First-principles data

ordered Ge0.1875Si0.8125 [P1] / r2SCAN meta-GGA / ∂Eg/∂p: -17.6 meV/GPa / calculated derivative of the band gap with respect to ln V: 1.63 eV / calculated V(∂Eg^dir/∂V): 1.36 eV / B: 92.4 GPa
Sr3In2O5Br2 [I4/mmm] / r2SCAN+rVV10 / E(VB) − E(VB−1): 0.00 eV
PtNb8S20 [C2/m] / r2SCAN+rVV10 / C46: -11.6 GPa
C10H9NO3 [P-1] / r2SCAN+rVV10 / heat of formation: -0.3 eV/atom
C2H12Cl2N8O10Sr [P-1] / r2SCAN+rVV10 / minimum nitrogen–hydrogen bond distance d_min: 1.01 angstrom / minimum carbon–oxygen bond distance d_min: 1.25 angstrom / minimum oxygen–chlorine bond distance d_min: 1.43 angstrom / minimum strontium–oxygen bond distance d_min: 2.56 angstrom
Hf3Ni2CuZn3 intermetallic [P-62m] / r2SCAN meta-GGA / average Bader volume of Hf: 14.0 Å3 / average Bader volume of Ni: 17.1 Å3 / average Bader volume of Cu: 14.9 Å3 / average Bader volume of Zn: 15.2 Å3
Y7SbSe5 [Cmcm] / r2SCAN+rVV10 / spin contribution to the total magnetic moment with SOC: 0.88 μB per formula unit
barium zinc rhenium oxide (Ba2ZnReO6) [Fm-3m] / HSE06 hybrid DFT / calculated band gap: 1.3 eV